Computed values

* SnGeS4 (space group P-42c): MACE-MPA-0 (machine-learned potential) Hill-averaged shear modulus GH 11.27 GPa, Young's modulus (Voigt–Reuss–Hill average) 29.01 GPa, elastic stiffness constant C11 38.98 GPa, elastic stiffness constant C12 6.82 GPa, elastic stiffness constant C13 20.37 GPa, elastic stiffness constant C33 33.68 GPa
* SrAl2P2 (space group P63/mmc): GGA-PBEsol Hill-averaged shear modulus GH 44.28 GPa, Young's modulus (Voigt–Reuss–Hill average) 109.1 GPa, elastic stiffness constant C11 130.7 GPa, elastic stiffness constant C12 38.72 GPa, elastic stiffness constant C13 35.64 GPa, elastic stiffness constant C33 128.7 GPa